Within r²SCAN, orthorhombic BKNa2O3 in #59 is found to have a maximum phonon frequency of 1340 cm⁻¹, a maximum longitudinal phonon frequency at the Gamma point of 1340 cm⁻¹, an average phonon frequency of 394 cm⁻¹, a first-moment Debye temperature of 755 K, a maximum phonon gap width Δω_max of 249 cm⁻¹ and a zero-point energy of 73.2 meV/atom.
Within r²SCAN+rVV10, Ge3AsP2 in C2/m is found to have a maximum phonon frequency of 382 cm⁻¹, a maximum longitudinal phonon frequency at the Gamma point of 380 cm⁻¹, an average phonon frequency of 220 cm⁻¹, a first-moment Debye temperature of 422 K, a maximum phonon gap width Δω_max of 23 cm⁻¹ and a zero-point energy of 41.0 meV/atom.
triclinic B2ClLaO4 in #2 was studied in r²SCAN, where its maximum phonon frequency equals 1566 cm⁻¹, its maximum longitudinal phonon frequency at the Gamma point equals 1558 cm⁻¹, its average phonon frequency equals 527 cm⁻¹, its first-moment Debye temperature equals 1011 K, its maximum phonon gap width Δω_max equals 101 cm⁻¹ and its zero-point energy equals 98.0 meV/atom.
monoclinic Ag(C4H4N2)(NO2) in #15 was studied in r²SCAN+rVV10, where its maximum phonon frequency equals 3195 cm⁻¹, its average phonon frequency equals 935 cm⁻¹, its first-moment Debye temperature equals 1794 K, its maximum phonon gap width Δω_max equals 1549 cm⁻¹, its zero-point energy equals 174.0 meV/atom and its gravimetric heat capacity at constant volume (298 K) equals 0.688 J/(g K).
Within r²SCAN+rVV10, cubic Ba6S8Zr in #225 is found to have a maximum phonon frequency of 289 cm⁻¹, an average phonon frequency of 151 cm⁻¹, a first-moment Debye temperature of 290 K, a maximum phonon gap width Δω_max of 24 cm⁻¹, a zero-point energy of 28.1 meV/atom and a gravimetric heat capacity at constant volume (298 K) of 0.303 J/(g K).
Within r²SCAN, hexagonal CuHf5Sb3 in #193 is found to have a maximum phonon frequency of 214 cm⁻¹, an average phonon frequency of 130 cm⁻¹, a first-moment Debye temperature of 249 K, a maximum phonon gap width Δω_max of 0 cm⁻¹, a zero-point energy of 24.1 meV/atom and a gravimetric heat capacity at constant volume (298 K) of 0.164 J/(g K).
cubic In2LiPd in #225 was studied in r²SCAN, where its maximum phonon frequency equals 331 cm⁻¹, its average phonon frequency equals 154 cm⁻¹, its first-moment Debye temperature equals 295 K, its maximum phonon gap width Δω_max equals 159 cm⁻¹, its zero-point energy equals 28.6 meV/atom and its gravimetric heat capacity at constant volume (298 K) equals 0.273 J/(g K).
Within r²SCAN+U, monoclinic MoO5P in #9 is found to have a maximum phonon frequency of 1184 cm⁻¹, a maximum longitudinal phonon frequency at the Gamma point of 1169 cm⁻¹, an average phonon frequency of 492 cm⁻¹, a first-moment Debye temperature of 943 K, a maximum phonon gap width Δω_max of 226 cm⁻¹ and a zero-point energy of 91.4 meV/atom.